DFT results

formula  space group  method  mean separation ⟨d⟩ between oxygen and its 3 closest neighbors [Å]  mean separation ⟨d⟩ between sulfur and its 3 closest neighbors [Å]
monoclinic Nb1 O3 S5 Ta1 W2  No. 8  r²SCAN  2.085  2.430